compound	symmetry	system	method	remark	result
the aqueous equilibrium [Cr(C2HO4)(H2O)4]²⁺ ⇌ [Cr(C2O4)(H2O)4]⁺ + H⁺	-	ligand, in any protonation state: oxalate	PBE0-D3(BJ)/SMD//B3LYP-D4 with 12 explicit outer waters	the same calculation in ωB97M-V/SMD missed its lab check; the method's mean absolute error on like measurements is 2.2 log units	pKa value at 25 °C -6.8
ZrF$_4$ + Si$_2$Cl$_6$ → Zr(SiCl$_3$)F$_3$ + SiCl$_3$F (silylation, gas phase)	-	-	ωB97X-D3(BJ)	-	d(Si–F) of the new bond in the second product 1.58 angstrom; Si–F Mayer bond order in the second product (new bond) 1.18; q(Si) (Hirshfeld, second product) 0.42 e
wurtzite AlN	P63mc	Mg on Al's site next to Ti on Al's site, charge +1, spin 1/2, about Cs symmetry, nucleus: Al with 4 N at 1.87 to 1.91 Å, 1.91 Å from the atom with the most spin, mean of 2 alike	DFT-HSE06	the isotropic part lacks core polarization	²⁷Al Fermi contact coupling A$_{iso}$ -26.2 MHz; b(²⁷Al) = (A$_∥$ − A$_{iso}$)/2 0.99 MHz
amorphous oxide of Ga and Zn in the atomic ratio 1:2	-	O atom (bonded to 1 Ga and 3 Zn; 3.02 Å from the defect) at an O vacancy holding one H (charge +1; as H on metal; the missing O was bonded to 1 Ga and 2 Zn; nearest metals Ga at 1.8 Å, Zn at 1.9 Å, Zn at 2.6 Å, Zn at 3.4 Å and Ga at 3.4 Å)	HSE06 on r²SCAN geometries	such values missed their lab check; a learned potential made the glass; the sign means little, as η is near 1	NQCC C_Q for ¹⁷O 2.40 MHz
gas-phase abstraction Nb((CH3)3CN)(N(CH3)2)3 + CH3 → Nb((CH3)3CN)(CH3NCH2)(N(CH3)2)2 + CH4	-	-	ωB97M-V//ωB97X-D3(BJ)	-	κ$_{Eck}$ at 100 °C for the highest-lying TS 4.5; κ$_{Eck}$ at 200 °C for the highest-lying TS 2.5; κ$_{Eck}$ at 300 °C for the highest-lying TS 1.8; κ$_{Eck}$ at 400 °C for the highest-lying TS 1.5
baddeleyite (ZrO$_2$)	-	nearest-neighbor Sc$_\text{Zr}$–V$_\text{O}$ pair, charge state -1, at the O site coordinated by 4 Zr at 2.15–2.27 Å	DFT-r2SCAN	such values missed their lab check, which had only other elements	initial-state Zr 3d core-level binding-energy shift relative to the perfect crystal, averaged over 2 atoms 2.7 Å from the defect center -0.65 eV; initial-state Zr 3d BE shift vs. pristine bulk (one atom, 3.1 Å from defect center) -0.43 eV; initial-state Zr 3d BE shift vs. pristine bulk (one atom, 3.4 Å from defect center) -0.25 eV
Ge(100)-(2×1), with one SH and one H on each dimer, and every SH on the same side of the row	-	band of the Ge-S stretch of SH bonded to Ge (4 modes per cell), 1.3 nm² cell	rev-vdW-DF2	-	harmonic band position averaged over modes with intensities as weights 362 1/cm
cubic Sc$_2$O$_3$	-	nearest-neighbor Al$_\text{Sc}$–N$_\text{O}$ pair, lowest formation energy configuration for each q	DFT-HSE06	the pair may not be bound; the supercell may bias an open shell's anisotropy; not checked against measurements	ε(0/-1) − E$_{VBM}$ at ΔV/V = -1.5% (hydrostatic) 2.474 eV; ε(0/-1) − E$_{VBM}$ at ΔV/V = +1.5% (hydrostatic) 2.434 eV; E$_v$-referenced 0/-1 charge-state transition energy at -2% biaxial strain in the (001) plane, most favourable orientation 2.485 eV; E$_v$-referenced 0/-1 charge-state transition energy at +2% biaxial strain in the (001) plane, most favourable orientation 2.371 eV; ε(0/-1) − E$_{VBM}$ for the lowest-energy orientation under [110] uniaxial stress at -1% strain 2.441 eV; ε(0/-1) − E$_{VBM}$ for the lowest-energy orientation under [110] uniaxial stress at +1% strain 2.438 eV
(2×2) reconstruction of clean InP(111)A	-	reaction Zn(CH3)2(g) → ZnCH3* + CH3* (dissociative adsorption; ZnCH3 goes to the P atom and CH3 to the In atom) at two bonded surface atoms (bare In and bare P), slab model with a 1.80 nm² lateral cell	transition-state theory on HSE06-D3(BJ)//r²SCAN+rVV10	r2SCAN+rVV10 missed its lab check on barriers	common logarithm of the barrier-crossing frequency per free site, in s⁻¹, from the gas at 1 Torr and 700 °C 4.2; log10 of the rate coefficient in s⁻¹ for crossing the barrier out of the adsorbed state at 400 °C 11.7; log10 of the rate coefficient in s⁻¹ for crossing the barrier out of the adsorbed state at 550 °C 11.8; log10 of the rate coefficient in s⁻¹ for crossing the barrier out of the adsorbed state at 700 °C 11.8
bare Ru(0001)	-	C atom (in C5H4; bonded to 2 C, and to 3 Ru of the surface) of the adsorbed product of the step C5H5* → C5H4* + H* (earlier: Cp is adsorbed alone), coverage 0.99 per nm²	r²SCAN ΔSCF on r²SCAN+rVV10 geometries	not checked against measurements; the product may have lower forms	core-level C 1s binding-energy shift (relative to C bonded to H and 2 C in gaseous CpH, C-C 1.35 to 1.46 Å, after adding the adsorbate-free surface's work function) -1.54 eV; initial-state part of the C 1s shift (relative to C bonded to H and 2 C in gaseous CpH, C-C 1.35 to 1.46 Å, after adding the adsorbate-free surface's work function) 2.16 eV; final-state (screening) part of the C 1s shift (relative to C bonded to H and 2 C in gaseous CpH, C-C 1.35 to 1.46 Å, after adding the adsorbate-free surface's work function) -3.70 eV
amorphous In-Zn oxide (In:Zn = 1:2)	-	Zn atom (bonded to 5 O; 2.71 Å from the defect) at interstitial H (charge +1; as a hydroxyl; nearest metals Zn at 2.5 Å, Zn at 2.5 Å, Zn at 2.7 Å, Zn at 2.7 Å and In at 2.8 Å)	DFT-r2SCAN	not checked against measurements; a learned potential made the glass; without the cell's charged background, about 0.2 eV higher per unit of positive charge; with the core hole its sign may differ	Zn 1s BE shift (initial state only) vs. mean Zn BE of the defect-free film 0.02 eV; initial-state ΔBE(Zn 1s) vs. the same atom without the defect -0.15 eV
the gas-phase insertion TaI5 + GeH2 → Ta(GeH2I)I4	-	-	ωB97X-D3(BJ)	the bond is only partly broken in the product	distance in the product between the formerly bonded Ta and I atoms 2.94 angstrom; Mayer bond order between the formerly bonded Ta and I atoms in the product 0.57; Ta-Ge distance in the product (new bond) 2.61 angstrom; MBO(Ta–Ge) for the new bond in the product 0.86; Ge-I distance in the product (new bond) 2.57 angstrom; MBO(Ge–I) for the new bond in the product 0.80
copper thermal ALD on Cu(111), metal precursor [CuCl]3, co-reactant HCOOH	-	doses: 10 Pa for 2 s then 100 Pa for 10 s, with 5 s purges	a mean-field microkinetic model on r²SCAN+rVV10//rev-vdW-DF2 (worse than guessing on published processes)	this model missed its lab check; growth may be false or begin too cold, as the functionals may put it too far downhill; self-limited growth	net areal density of Cu atoms added per cycle at 300 °C 7.5 atoms/nm²; net areal density of Cu atoms added per cycle at 400 °C 7.5 atoms/nm²
monoclinic HfO$_2$	P2$_1$/c	nearest-neighbor Lu$_\text{Hf}$–Nb$_\text{Hf}$ pair, charge -1, spin 1/2, about C1 symmetry, nucleus: Lu with 7 O at 2.15 to 2.34 Å, part of the defect, 3.29 Å from the atom with the most spin	r²SCAN on HSE06 geometries	-	spin density integrated over the atom's Voronoi cell 0.000 electrons
atom of magnesium in place of silicon at the coincidence boundary between the Si-terminated (111) face of CoSi$_2$ and (0001)-oriented β-Si$_3$N$_4$	-	0.49 nm² of interface per solute atom, surface cell ratio 4:1, relative rotation 0°, residual Si$_3$N$_4$ strain -1.2% / -1.2%	RPBE	the same calculation in r2SCAN missed its lab check; an idealized interface, with no sites tried inside the Si3N4; depends on the coverage, as the cell is narrow; the fracture surfaces are metastable	Rice-Wang strengthening energy per solute atom (positive = strengthening, negative = embrittling), solute remaining on the CoSi$_2$ surface -0.30 eV
gas-phase formation of CuH and SiI(CH$_3$)$_3$ from CuI and SiH(CH$_3$)$_3$ via ligand exchange	-	-	ωB97X-D3(BJ)	-	Cu–I interatomic distance for the bond that reacts in the first reactant 2.37 angstrom; first-reactant Mayer bond order for the Cu–I bond that undergoes reaction 1.04; Cu Hirshfeld charge (first reactant) 0.36 e; Si–H interatomic distance for the bond undergoing reaction in the second reactant 1.49 angstrom; MBO(Si–H) for the reacting bond in the second reactant 0.94; Hirshfeld charge on Si in the second reactant 0.36 e
transition state for inward diffusion of H at NiSi(010) with mixed Ni/Si termination	-	axes b < a < c, the most weakly bound atom of an adsorbed layer of 10.4 H atoms/nm² (6 per cell), with the others left on the surface, between its most stable site on the surface and that up to 2.15 Å deep	rev-vdW-DF2	-	perpendicular height of hydrogen measured from the outermost atoms of the clean surface -0.94 angstrom; nearest-neighbor H–Ni distance 1.55 angstrom; nearest-neighbor H–Si distance 1.68 angstrom; r(H···H) to the closest other H in the layer 2.81 angstrom; Bader charge of the hydrogen atom -0.42 e
the gas-phase protolysis VCl4 + CH3CH(CH3)OH → V(CH3CH(CH3)O)Cl3 + HCl	-	-	PBE0-D3(BJ)//ωB97X-D3(BJ)	the same calculation in ωB97M-V missed its lab check on activation energies	298 K activation enthalpy for the doublet channel measured from the separated-reactant asymptote -0.5 kJ/mol
amorphous oxide of Ga and Zn in the atomic ratio 5:1	-	Zn atom (bonded to 4 O at 1.92 to 2.00 Å), pristine, quenched model 5	r²SCAN with semicore states	such values missed their lab check; a learned potential made the glass; the sign means little, as η is near 1	C_Q (e²qQ/h) of ⁶⁷Zn -14.1 MHz
InAs	-	Mg$_\text{i}$ defect, q = +2, n$_{def}$ = 1 × 10²⁰ cm⁻³, no scattering by free carriers	HSE06 (partly with r²SCAN force constants) + T-matrix and Boltzmann transport	the same calculation in r2SCAN missed its lab check on dopants that give free carriers; the defect's scattering is probably a little low	phonon thermal conductivity at 200 K 27.7 W m⁻¹ K⁻¹; phonon thermal conductivity at 400 K 14.4 W m⁻¹ K⁻¹; phonon thermal conductivity at 600 K 9.42 W m⁻¹ K⁻¹
In on As's site near the interface of HfO2 on In-terminated InAs(001)	-	5.0 Å into the InAs from interface 2, the lower cation-terminated (001) face of InAs against HfO2, at a site bonded to 4 In	DFT-r2SCAN	one site in one model; one charge is only metastable; the same calculation in HSE06 missed its lab check	+2/+1 CTL relative to the InAs VBM -0.27 eV; +1/0 CTL relative to the InAs VBM 0.01 eV; 0/-1 CTL relative to the InAs VBM 0.29 eV; -1/-2 CTL relative to the InAs VBM 0.62 eV
gas-phase conversion of TaBr$_5$ to Ta(OOH)Br$_4$ via protonolysis by H$_2$O$_2$ with release of HBr	-	-	ωB97X-D3(BJ)	-	molar activation entropy from infinitely separated reactants along the singlet reaction path at 1 bar and 298 K -160.4 J/(mol K); ZPVE term in the enthalpy barrier for the singlet channel with respect to infinitely separated reactants -10.2 kJ/mol
IrAl	Pm$\bar{3}$m	Mo$_\text{Al}$ defect	DFT-r2SCAN	-	net Bader charge of molybdenum 0.90 e; atomic magnetic moment of molybdenum 1.51 μB; V$_{rel}$ 6.4 Å3; minimum Mo-Ir distance 2.65 angstrom; minimum Mo-Al distance 2.98 angstrom
diffusion of the Al vacancy along the coincidence interface of RuAl(110) with N-terminated TiN(111)	-	near-coincidence 13:21 cell, rotated through 11.3°, TiN layer under 1.7% and -1.2% in-plane strain	DFT-PBEsol	the same calculation in r2SCAN missed its lab check; an idealized interface; not relaxed in its magnetic state	ΔE$_{seg}$ (reference: same defect in bulk RuAl, negative = segregation favored) -1.75 eV
the reaction CH2CHCH2* → CH2CHCH* + H* on Si-terminated MnP-type RhSi(011) (axes b < a < c) precovered with 10.1 Si per nm²	-	1.58 nm² cell	RPBE//rev-vdW-DF2	the surface itself rearranges; the search may have missed a lower arrangement of the layer	activation barrier for the back reaction starting from separately adsorbed products 1.96 eV; transition-state energy relative to that on the clean surface, both referenced to the gas phase 0.85 eV
Nb adatom on a free-standing 1T-TiS$_2$ monolayer with a nearest-neighbour S divacancy across the layer, one vacancy in the top and one in the bottom face	-	-	rev-vdW-DF2 on r²SCAN+rVV10 geometries	the same calculation in r2SCAN+rVV10 missed its lab check; includes a lasting relaxation of the sheet; the empty opening is metastable	E$_{ads}$ at the most favorable site, referenced to the isolated atom, positive for binding 6.55 eV; energy at the top of the pass-through barrier, relative to the atom far from the sheet -5.53 eV; energy of the most strongly bound site measured from the adatom state on the pristine sheet -0.20 eV; saddle-point energy for permeation through the sheet, relative to an adatom on the pristine sheet 0.81 eV
gaseous MoCl2I2	-	-	ωB97X-D3(BJ)	-	total dipole moment 0.53 D
amorphous InGaZnO4 with 6.9 OH per nm²	-	band of the skeletal bend at Si bonded to four O (mixed with the skeletal bend at O bonded to C and Si; the lower in wavenumber of 2 such; 5 modes per cell) at the reacting site after the step O-H* + Si(OEt)4 → O-Si(OEt)3* + EtOH, 1.2 nm² cell	r²SCAN+rVV10	not checked against measurements; one small patch, and a learned potential made the glass; the product may have lower forms; less sure, as it couples to atoms that were held	integrated IR absorption intensity per cell, polarised along the surface normal 9.5 km/mol
gaseous c-C4H2F6	-	name: 1,1,2,2,3,3-hexafluorocyclobutane	G0W0@ωB97X-D3(BJ)//ωB97X-D3(BJ)	-	binding energy of the occupied level numbered 1 from the HOMO, degenerate sets counted once 12.3 eV; binding energy of the occupied level numbered 2 from the HOMO, degenerate sets counted once 13.4 eV; binding energy of the occupied level numbered 3 from the HOMO, degenerate sets counted once 14.2 eV; binding energy of the occupied level numbered 4 from the HOMO, degenerate sets counted once 15.3 eV; binding energy of the occupied level numbered 5 from the HOMO, degenerate sets counted once 15.6 eV; binding energy of the occupied level numbered 6 from the HOMO, degenerate sets counted once 16.3 eV
hydrogen interstitial (H_i) in amorphous Sn-Zn oxide with Sn:Zn = 1:2	-	sample mean	DFT-r2SCAN	a learned potential made the glass; not checked against measurements; the RPA puts such levels lower in energy; some of its traps are shallow in r2SCAN, and may ionise in a larger cell	CTL (+1/-1) depth from the CBM, most stable site at each charge -0.58 eV
WCl$_5$* → WCl$_4$* + Cl* on I-precovered, Si-terminated tetragonal WSi$_2$(112) (5.6 I/nm²)	-	slab area 1.24 × 10⁻¹⁴ cm² per cell	optB88-vdW//rev-vdW-DF2	the same calculation in rev-vdW-DF2 missed its lab check on clean surfaces' barriers; the surface itself rearranges; the layer rearranges into a higher form than its reference, and a lower one may exist; the layer has a lower arrangement that the search missed; may include a further rebuilding of the surface	activation energy from the adsorbed reactant 0.26 eV
clean (111) surface of aluminum	-	band of the Al-N stretch of N bonded to Al, two C and Hf (mixed with the motion of the slab's own bonds; one mode per cell) at the reacting site after the step Hf(NMe2)4 → Hf(NMe2)3* + NMe2*, computational cell 1.1 nm² in area	r²SCAN+rVV10	the product may have lower forms	average bond length for the stretching mode 2.029 angstrom; interatomic force constant along the bond axis, from the Cartesian Hessian 3.8 eV/Å²; participation of the named motion in the band 29 %